Simulation summary

Q: What does HISS give for an intact Si-O bond near the interface of HfO2/SiO2 on Si(110) (1.0 Å into the amorphous SiO2 from interface 1, the upper (110) face of Si against SiO2, total charge 0, reaction: among the atoms of Si-O + H2, a step that breaks H-H and forms O-H and Si-H) (remark: one path at one site in one model; a more direct path may be much lower; may include a change elsewhere in the stack; not checked against measurements)?
A: The E_TS relative to neutral site + H2(g) is 2.43 eV.

Q: What does r2SCAN give for an O vacancy near the interface of Al2O3 on In-terminated InAs(001) (0.4 Å into the amorphous Al2O3 from interface 1, the upper cation-terminated (001) face of InAs against Al2O3, total charge 0, reaction: the O vacancy + H2 → 2 H on its cations) (remark: one path at one site in one model; the H2 is bound to the site; an end point may not be fully relaxed; may include a change elsewhere in the stack; not checked against measurements)?
A: The E_TS relative to neutral site + H2(g) is 0.50 eV and the FS energy referenced to the separated reactants, neutral site and gas-phase H2 is -0.41 eV.

Q: What does r2SCAN give for a regular Si-O bond near the interface of orthorhombic Hf0.5Zr0.5O2(100) on amorphous SiO2 (0.1 Å into the amorphous SiO2 from interface 2, total charge 0, reaction: among the atoms of Si-O + H2, a step that breaks Si-O and H-H and forms Zr-O, Si-H and O-H) (remark: one path at one site in one model; a more direct path may be much lower; not checked against measurements)?
A: The E_TS relative to neutral site + H2(g) is 2.59 eV.

Q: What does r²SCAN+rVV10 give for an O vacancy near the interface of amorphous HfO2 on monolayer WS2 (3.2 Å into the amorphous HfO2 from interface 1, total charge 0, reaction: among the atoms of the O vacancy + H2, a step that breaks Hf-H and forms Hf-H) (remark: one path at one site in one model; a more direct path may be much lower; a doubtful saddle; no saddle lies above both ends; not checked against measurements)?
A: The E_TS relative to neutral site + H2(g) is -0.42 eV.